crystal  case  method  remark  quadrupole coupling C_Q of ¹⁷O [MHz]
glassy InGaZnO₄  O atom (bonded to 1 In and 2 Ga; 3.97 Å from the defect) at interstitial H (charge -1; as H on metal; nearest metals Zn at 1.7 Å, In at 1.9 Å, Zn at 2.6 Å, Zn at 3.4 Å and Ga at 3.4 Å)  LAK on r2SCAN geometries  such values missed their lab check; a learned potential made the glass; usually not the lowest form at this charge  5.40